DFT results

compound, symmetry, theory, remark, result
BaSnSeTe, "Pmm2, no. 25", DFT (LDA), -, hole conductivity effective mass (directional harmonic mean) 0.140 m₀
ordered In0.625Al0.375P, "Cm, no. 8", DFT-r2SCAN, -, hole conductivity effective mass (directional harmonic mean) 0.283 m₀
CaBr2Cl2, "P-1, no. 2", DFT-r2SCAN, -, "hole conductivity effective mass (directional harmonic mean) 1.743 m₀; maximum zone-centre vibrational frequency of the computational cell 301.4 cm^-1; E_mix (ref. CaCl4 and CaBr4, both P-1) -11.81 meV/atom"
Mg3Te2S, "Cm, no. 8", r²SCAN+D3(BJ), doubtful, hole conductivity effective mass (directional harmonic mean) 0.619 m₀
BaKAuF6, "C2, no. 5", HSE03, doubtful, hole conductivity effective mass (directional harmonic mean) 5.277 m₀
SnPtS2Se2, C2/m, MGGAC, -, hole conductivity effective mass (directional harmonic mean) 0.461 m₀
ScAlO3, "R-3c, no. 167", DFT-PBEsol, -, hole conductivity effective mass (directional harmonic mean) 0.924 m₀
NaCaSeCl, "R3m, no. 160", DFT-r2SCAN, doubtful, hole conductivity effective mass (directional harmonic mean) 1.002 m₀